First-principles data

Task: estimate the r²SCAN result for As4Mg23N8Sb4Zn (Amm2, No. 38).
Answer: density 4.05 g/cm3 and cohesive energy (E_coh) 3.30 eV per atom

Q: What does r2SCAN+rVV10 give for Ga3I2PbTe3 (P3m1, No. 156)?
A: The net magnetization is 0.00 μB per atom.

Task: estimate the r²SCAN result for the (210) face of O3RaTa (Pm-3m, No. 221).
Answer: surface energy 1.21 J/m2

Q: What does r²SCAN give for lithium rhenate(VII) (P-1, No. 2)?
A: The shear modulus μ is 17 GPa and the modulus of elasticity in tension is 44 GPa.

Task: estimate the r2SCAN+rVV10 result for the (211) surface of K5(CN2)2Br (I4/mmm) (remark: may be polar).
Answer: surface energy 0.52 J/m2

Task: estimate the r2SCAN+rVV10 result for RbLiSn2 (R-3m).
Answer: ΔEf -0.33 eV per atom

Task: estimate the r²SCAN result for GaIrMn (P63/mmc, No. 194).
Answer: mean atomic volume 14.5 A^3/atom

Task: estimate the r²SCAN result for KPd8Se4Br8 (P-4m2).
Answer: mean atomic volume 27.5 A^3/atom

Q: What does r²SCAN give for LaMg8 (I4/mmm)?
A: The net magnetization is 0.00 μB per atom.

Q: What does r²SCAN give for interstitial B in Sc3Rh2Pt7 (P4/mmm)?
A: The B binding energy (one added atom) is 1.78 eV, the change in cell volume induced by one extra boron atom is 8.8 Å³ and the change in total magnetic moment of the cell on adding one B atom is 0.00 μ_B.

Q: What does r²SCAN give for the (10-1) face of CNd5Se4 (C2/m, No. 12) (remark: on (10−1), N next to Nd, H to C)?
A: The DFT-r2SCAN energy of side-by-side NH3 dissociation products is -1.84 eV.

Task: estimate the r²SCAN result for Cs4TeO5 (I4).
Answer: energy relative to competing phases -63 meV/atom